Calculated properties

breakdown of CH<sub>2</sub>NH already adsorbed on molybdenum (321) into CH<sub>2</sub>* and NH* by r2SCAN+rVV10//rev-vdW-DF2 (remark: the same calculation in rev-vdW-DF2 missed its lab check) → transition-state energy relative to the adsorbed reactant 0.68 eV, TS energy vs. gas-phase reactant -2.28 eV
free-standing (001) slab of polar orthorhombic (Pca21) HfO<sub>2</sub> with 2 cation layers, c as the polar axis, uptake of 2 H<sub>2</sub>O per surface plus transfer of 1 H⁺ from the positive to the negative surface, cell area 26 Å² by HSE06 on r2SCAN+rVV10 geometries (remark: not checked against measurements; rough, as the bare film leaves this phase) → E<sub>ads</sub>(H<sub>2</sub>O) per cell vs. the bare slab (negative = favourable) -4.410 eV
α-cristobalite SiO<sub>2</sub>(101) surface with 4.9 single silanol groups per nm², band of the antisymmetric Si-O stretch of O bonded to two Si (one mode per cell) at the reacting site after the step O-H* + SiMe3Cl → O-SiMe2Cl* + CH4, in-plane cell area of 1.6 nm² by rev-vdW-DF2 (remark: the product may have lower forms) → mean bond length ⟨r⟩ of the stretching bonds 1.635 Å
β-ZrF<sub>4</sub>(100) surface, ligand transfer F* + HI → I* + HF, which hands I to a top Zr atom (originally bonded to 6 F), surface area of 1.54 nm² per cell by r2SCAN+rVV10 (remark: not checked against measurements) → initial-state adsorption energy E<sub>ads</sub> (negative values indicate binding) -0.61 eV, overall reaction energy, separated reactants to separated products 0.37 eV, energy of reaction from the isolated reactants to the adsorbed products, without desorption -0.17 eV, energy change on desorption of the gaseous product 0.54 eV
the reaction AlH2(Me-amd)* → AlH2* + Me-amd* on Ir(111), Me-amd: N,N'-dimethylacetamidinate by RPBE//rev-vdW-DF2 → TS energy vs. gas-phase reactant -1.60 eV
the reaction SiCl3I* → SiCl2I* + Cl* on Si-terminated C49-TiSi2(021) (axes a < c < b) by harmonic transition-state theory on rev-vdW-DF2 (remark: this method missed its lab check on barriers; the surface itself rearranges; a bond is so stretched that an adsorbate may be little more than its pieces) → 300 °C reverse rate constant per site at unit coverages, log10(k/s⁻¹) -3.4
oxygen vacancy defect in an amorphous HfO<sub>2</sub> capacitor with top and bottom TiN(111) electrodes and 5.2 more oxygen atoms per nm², distance to the outermost electrode plane 3.6 Å, interface 1, in am-HfO<sub>2</sub>, coordination 4 Hf, sheet density 8.6×10¹³ cm⁻² by hybrid DFT (HSE06) (remark: one site in one model; includes a wider rearrangement of the stack; includes a false magnetism of the electrode; only its sign was checked against measurements) → ΔΦ<sub>e</sub>, positive for increasing effective work function -0.04 eV
oxygen vacancy in low-density amorphous InGaZnO<sub>4</sub> (5.24 g/cm³), Δμ = 0 relative to ½O<sub>2</sub>, E<sub>F</sub> = CBM, sample 3 with 168 atoms by hybrid DFT (HSE06) (remark: a learned potential made the glass; not checked against measurements; corrected for the glass's own relaxation) → formation energy of the most stable site plus percolation barrier for migration, charge +2 3.68 eV
rutile TiO<sub>2</sub> supercell (8 formula units) containing 1 oxygen vacancy and 1 Mg substituting for Ti, lowest-energy configuration found, (110) film under +2% biaxial strain, space group P1 by DFT (PBEsol) (remark: not checked against measurements; for one orientation of the dopants) → softest optical mode frequency at Γ (23 atoms per cell, LO-TO splitting not included) 57 cm⁻¹, highest long-wavelength optical phonon frequency (23-atom cell, no longitudinal-transverse splitting) 831 cm⁻¹
AlN, layered hexagonal, buckling suppressed by constraint, cation-site dopants Ca (4.17%) and Zr (4.17%), fully relaxed, single Al<sub>44</sub>Ca<sub>2</sub>Zr<sub>2</sub>N<sub>48</sub> SQS by DFT (r2SCAN) (remark: not checked against measurements) → ΔE relative to wurtzite 208.7 meV per formula unit
gas-phase reaction CH3CHCHCCH → CH3CHCCCH + H by a collision-limit estimate on ωB97M-V//PBE0-D3(BJ) with Lindemann falloff (remark: not checked against measurements) → log10(k<sub>max</sub> / s⁻¹) at 300 °C in 100 Pa N<sub>2</sub>, with k<sub>max</sub> an upper bound on the rate constant -21.3
gas-phase dissociative electron attachment e⁻ + Sn(tBu)(NMe2)3 → Sn(NMe2)3 + tBu⁻ by ωB97M-V//ωB97X-D3(BJ) (remark: not checked against measurements) → thermodynamic threshold energy at 0 K 2.43 eV
GaN, vacancy-Fe pair (Vac<sub>Ga</sub>–Fe<sub>Ga</sub>), at the global minimum of its migration energy profile by DFT (PBEsol) (remark: a rival form or path lies close; not checked against measurements) → relaxation volume (charge state -3, electron reservoir at the VBM) 4.3 Å^3, relaxation volume for q = -3, E<sub>F</sub> at the CBM -12.5 Å^3
Si(100)-(2×1) surface made up of H–Si–Si–OH dimers with all OH groups on one side of the row, band of the wag of CH2 bonded to C and N (mixed with the umbrella of CH3 bonded to C; 3 modes per cell) at the reacting site after the step O-H* + Hf(NEtMe)4 → O-Hf(NEtMe)3* + HNEtMe, in-plane cell area of 1.2 nm² by r2SCAN+rVV10 (remark: the product may have lower forms) → intensity-weighted average harmonic wavenumber 1370 cm⁻¹, harmonic freq. (deuterated, H → D) 1046 cm⁻¹
reaction SiCl<sub>3</sub>(NSi<sub>2</sub>H<sub>6</sub>)(g) + e⁻ → SiCl<sub>3</sub>⁺(g) + NSi<sub>2</sub>H<sub>6</sub>(g) + 2e⁻ by B2GP-PLYP-D3(BJ)//ωB97X-D3(BJ) (remark: not checked against measurements) → thermodynamic threshold energy at 0 K 12.86 eV
I⁻ formation from gaseous SnH<sub>3</sub>I by electron-induced ion-pair dissociation, leaving SnH<sub>3</sub>⁺ by ωB97M-V//ωB97X-D3(BJ) (remark: not checked against measurements) → thermodynamic threshold energy at 0 K 7.33 eV
Si<sub>0.5</sub>Ge<sub>0.5</sub>(100) passivated with OH on the Si end and H on the Ge end of every dimer, switching sides from one dimer to the next in the row, O atom (in OH; bonded to H, and to Si of the surface) of reacted H2O2 (split into O (on Si), OH (on Si) and H2O (with OH from the slab, with no bond to the surface)), at a coverage of 0.82/nm² by PBEsol ΔSCF on r2SCAN+rVV10 geometries (remark: one random arrangement of the alloy; other products may be lower) → O 1s XPS peak position on a binding-energy scale zeroed at the adsorbate-free surface's vacuum level and calibrated with one measured line 536.59 eV
cubic CoAl (Pm-3m, cubic), free-standing (111) slab, 1.87 nm thick,, 23 atomic layers, symmetric Al termination by DFT (PBEsol) → relaxed interlayer distance between layers 1 and 2 from the top 0.885 Å, relaxed interlayer distance between layers 2 and 3 from the top 0.647 Å, relaxed interlayer distance between layers 3 and 4 from the top 0.939 Å
zinc-blende GaP (F-43m), vacancy of Ga next to a vacancy of P, charge +2, spin 1, about Cs symmetry, nucleus: P with 4 Ga at 2.36 to 2.37 Å, 3.87 Å from the atom with the most spin by PBEsol on HSE06 geometries (remark: the isotropic part lacks core polarization; in a test radical the isotropic part was over 25% off the all-electron value) → isotropic ³¹P hyperfine coupling constant 15.8 MHz, ³¹P anisotropic hyperfine coupling constant b (A∥ = a + 2b) 7.96 MHz
the gas-phase oxidative addition Ru(CO)3 + NH3 → RuH(NH2)(CO)3 by transition-state theory with Eckart tunneling on ωB97M-V//ωB97X-D3(BJ) (remark: this method missed its lab check on rates; overstated, as the saddle lies below the reactants; may be far slower at low pressure) → log10 of the ratio of reaction rate to collision rate at 100 °C in the high-pressure limit -1.5, log10 of the ratio of reaction rate to collision rate at 200 °C in the high-pressure limit -2.2, log10 of the ratio of reaction rate to collision rate at 300 °C in the high-pressure limit -2.7, log10 of the ratio of reaction rate to collision rate at 400 °C in the high-pressure limit -2.9
SiH<sub>2</sub>Br<sub>2</sub> on Si-terminated Mo<sub>3</sub>Si(110) by detailed balance with unit sticking on rev-vdW-DF2 (remark: this method missed its lab check on binding energies; some starts fell apart, so it may be short-lived) → log10(k<sub>des</sub>/s⁻¹) at 200 °C -0.4, log10(k<sub>des</sub>/s⁻¹) at 300 °C 2.6, log10(k<sub>des</sub>/s⁻¹) at 400 °C 4.7
a Ga dangling bond (backed by three N) near the interface of Si3N4 on the polar faces of Al0.25Ga0.75N, 0.6 Å into the Al0.25Ga0.75N from interface 1, the metal face, (0001), of Al0.25Ga0.75N against Si3N4, total charge 0, reaction: Ga-H + H′2 → Ga-H′ + HH′ by HISS (remark: one path at one site in one model; the bonds that change differ from those named; not checked against measurements) → ΔE‡ (forward) 0.82 eV, reverse barrier 0.82 eV, reaction energy, ΔE 0.00 eV
gaseous TiCl4(PMe3), name: tetrachloro(trimethylphosphine)titanium by binary-encounter-Bethe (BEB) theory on Hartree-Fock orbitals with an ωB97M-V threshold (remark: not checked against measurements; Hartree-Fock's electronic state may differ from DFT's) → Maxwellian EII rate coefficient at kT_e = 2 eV 4.7e-16 m³/s, Maxwellian EII rate coefficient at kT_e = 3 eV 4.3e-15 m³/s, Maxwellian EII rate coefficient at kT_e = 5 eV 3.1e-14 m³/s, Maxwellian EII rate coefficient at kT_e = 10 eV 1.8e-13 m³/s
the aqueous conversion of [Bi(OH)3] (trigonal pyramidal, singlet) to [Bi(OH)3(H2O)] (seesaw, singlet), balanced by liquid water by ωB97M-V/SMD//B3LYP-D4 with no outer waters (remark: not checked against measurements) → standard Gibbs energy change at 25 °C 8.3 kJ/mol